Crystal & Space group & Case & Method & Remark & Result \\
\hline
LiAl & Fd-3m, #227 & rearranged configuration of Cl initially on the Al site & RPBE + defect scattering theory & not checked against measurements; a host atom left its site as it relaxed & specific residual resistivity (dilute limit) 98.6 μΩ cm per at.% \\
C on S's site in free-standing monolayer MoS2 (2H) under 4% biaxial tension & - & - & r2SCAN+rVV10 & a lower bound, as the guest's own compounds aren't counted; not checked against measurements & E$_{f}$(q=0) under Mo-rich conditions with graphite as the C reference 2.50 eV; E$_{f}$(q=0) under S-rich conditions with graphite as the C reference 3.82 eV \\
gaseous B(SH)3 & - & name: tris(sulfanyl)borane & binary-encounter-Bethe (BEB) theory on G0W0 levels//ωB97X-D3(BJ) & not checked against measurements & electron energy E$_{max}$ at peak ionization cross section 62 eV \\
hydroxylated wurtzite ZnO(0001) surface with 5.6 OH per nm² in bridge sites & - & B atom (bonded to 3 F, and to O of the surface) of intact adsorbed BF3, coverage = 0.92/nm2 & HSE06 ΔSCF on r2SCAN+rVV10 geometries & not checked against measurements; the slab has an unscreened polarization field; a bond of the surface opens & B 1s XPS peak shift in binding energy, referenced to B with 3 bonded F neighbours in BF$_{3}$ vapour -5.74 eV \\
MgO & Fm-3m & Ni on Mg's site, net spin 2 μB at charge 0 and 1 μB at charge -1 & r²SCAN & such values missed their lab check & reorganisation energy λ for q = 0, starting at the q = -1 equilibrium geometry 1.33 eV; Huang–Rhys factor for lattice relaxation after the charge-state change -1 → 0, evaluated in charge state 0 19; effective phonon energy at charge 0, 0/-1 configuration coordinate 65 meV; effective phonon energy at charge -1, 0/-1 configuration coordinate 65 meV; emission FWHM at 0 K for hole capture in charge state -1 0.72 eV \\
solid Hf(C9H16NO2)2(NEt2)2 (C9H16NO2 has SMILES COCCCN=C(C)C=C(C)[O-]) & - & molecular crystal, space group C2/c, Z = 2 in the primitive cell, hypothetical structure based on the Zr analogue & rev-vdW-DF2 & - & mean Hf–O bond distance 2.066 Å; mean Hf–N bond distance 2.217 Å; intermolecular d$_{min}$(H···H) 2.17 Å; minimum intermolecular C–H distance 2.76 Å; minimum intermolecular O–H distance 2.67 Å \\
missing O atom with H added, near the boundary of amorphous HfO$_{2}$ on amorphous SiO$_{2}$ & - & 2.0 Å into the a-HfO$_{2}$ from interface 1 & HISS & one site in one model; the defect moves or rebonds away from this site; a lower structure may be missing; the passivant doesn't stay bonded at the defect; a nearby site is lower; a lower state of another sort isn't counted; not checked against measurements & binding energy E$_{b}$ referenced to an isolated H atom, positive for a bound state, with the defect charge unchanged at +2 0.44 eV \\
glassy TiSi$_{2}$O$_{6}$ & - & one Ne atom & r2SCAN+rVV10 & not checked against measurements; a learned potential made the glass; in some cells counted from a lower form of the glass & diffusion energy barrier ΔE$_{diff}$ (top of the easiest pathway through the glass, with the lowest-energy site as zero), median value for 5 cells 0.52 eV; median ZPE-corrected diffusion barrier over 5 cells, from the most stable site to the highest point of the easiest path through the amorphous network 0.54 eV \\
non-crystalline In–Ga–Zn oxide with [In]:[Ga]:[Zn] = 3:2:1 & - & O atom (bonded to 1 In, 1 Ga and 1 Zn at 1.89 to 2.09 Å), pristine, quenched model 5 & r2SCAN with semicore states & such values missed their lab check; a learned potential made the glass & ¹⁷O quadrupole coupling C_Q (eQV_zz/h) 5.43 MHz \\
aqueous-phase reaction in which peroxyacetic acid oxidizes the Ge-Ge bond of the germanium model cluster Ge(GeH$_{3}$)(OH)$_{2}$-GeH$_{3}$ & - & reactants plus 3 explicit H2O, etchant conc. 1 M, multistep oxidative route & ωB97M-V/C-PCM//B3LYP-D4 & this method missed its lab check; the change with temperature is unreliable; B3LYP-D4 and ωB97M-V disagree, so the saddle may be misplaced; probably too high, as this functional overestimates saddles with a long O-O bond; ωB97M-V's barriers for Ge and SiGe are far above those from measured etch rates & log10(k$_{Eyring}$/s⁻¹) per bond at 80 °C with 1 mol/L etchant -5.0 \\
non-crystalline Ga-Zn oxide of metal composition Ga:Zn = 2:1 & - & O atom (bonded to 1 Ga and 2 Zn; 3.27 Å from the defect) at interstitial H (charge -1; as H on metal; nearest metals Ga at 1.5 Å, Ga at 3.3 Å, Zn at 3.3 Å, Ga at 3.3 Å and Ga at 3.4 Å) & LAK on r2SCAN geometries & such values missed their lab check; a learned potential made the glass; usually not the lowest form at this charge; includes a lasting rearrangement of the glass & ¹⁷O quadrupole coupling C_Q (eQV_zz/h) 4.34 MHz \\
C substituting for Si at the coincidence interface of Si-terminated CoSi$_{2}$(111) with two sheets of graphene & - & 1.10 nm² per solute atom, 3:7 coincidence of surface unit cells, 10.9° in-plane rotation, strain in graphene of 0.1% and 0.1% & rev-vdW-DF2 & the same calculation in r2SCAN missed its lab check; an idealized interface, with no sites tried inside the graphene & Rice-Wang ΔW$_{sep}$ per solute, solute retained on the cleaved CoSi$_{2}$ surface (< 0 embrittling) 0.03 eV \\